Simulation summary

hybrid DFT (HSE06) predicts that TaTiSb (space group I4/mmm) (+3.6% shear, axes [001] and [110]) has a frequency of the lowest Γ-point optical mode (negative values denote imaginary frequencies) of 97.90 1/cm.

hybrid DFT (HSE06) predicts that Sn2S (space group P63/mmc) has a frequency of the lowest Γ-point optical mode (negative values denote imaginary frequencies) of -30.85 1/cm.

MACE-MPA-0 (machine-learned potential) gives RuScSr2O6 (space group Fm-3m) (with the lattice vectors of Ba2ScRuO6) a frequency of the lowest Γ-point optical mode (negative values denote imaginary frequencies) of -106.4 1/cm.

DFT (PBEsol) predicts that K2BaMo2O8 (space group R-3m) (+2% uniaxial strain along [1-100], other dimensions held) has a frequency of the lowest Γ-point optical mode (negative values denote imaginary frequencies) of -41.12 1/cm, an average electronic part of the relative permittivity of 3.085 and a directionally averaged long-wavelength refractive index of 1.756.